First-principles data

We ran DFT-r2SCAN on MgVO3 (P-1) and found that its modulus of rigidity is 89 GPa and its Young's modulus is 228 GPa.
We ran r²SCAN+rVV10 on Ni2 O9 V4 (P-3c1, #165) and found that its formation energy from the elements is -2.31 eV/atom.